DFT results

Compound & Space group & Case & Method & Mean interatomic distance between niobium and its 6 nearest neighbouring atoms [Å] & Mean interatomic distance between tantalum and its 6 nearest neighbouring atoms [Å] \\
\hline
TaNbAsP & Cm, no. 8 & periodic 1/1 multilayer & DFT (r2SCAN) & 2.582 & 2.579 \\